First-principles data

| formula | case | theory | remark | activation barrier from the adsorbed reactant [eV] |
|---|---|---|---|---|
| fragmentation of Ru(0001)-bound BH$_{2}$OC(CF$_{3}$)(CHC(CF$_{3}$)(O)) into BH$_{2}$ and hexafluoroacetylacetonate (hfac) adsorbates | hfac: hexafluoroacetylacetonate | r²SCAN+rVV10//rev-vdW-DF2 | the same calculation in rev-vdW-DF2 missed its lab check; a lower, chelated state may have been missed | 0.74 |